Simulation summary

HfO$_6$RuSr$_2$ in I4/m, tetragonal (cell parameters taken from Sr$_2$TiRuO$_6$) was studied in GGA-PBEsol, where its density of states N(E) averaged over approximately E$_F$ ± 0.2 eV equals 0.253 states/eV per atom and its spin polarization near the Fermi level equals -86.79 %.
Within GGA-PBE, Fe$_3$Ni$_2$ in P4/mmm, tetragonal is found to have a cell volume per atom of 11 Å^3/atom.
ordered Ga$_{0.5}$Al$_{0.5}$Sb in P3m1, trigonal was studied in GGA-PBE, where its ΔH$_f$ equals -0.2 eV/atom.
Within GGA-PBEsol, LaNdO3 in P3m1 is found to have a theoretical density of 7.189 g cm⁻³, a mean NN distance of 2.367 Å, a lattice parameter a of 3.831 Å, a lattice parameter c of 6.017 Å and an avg. NN distance at the Nd site (4 neighbors) of 2.290 Å.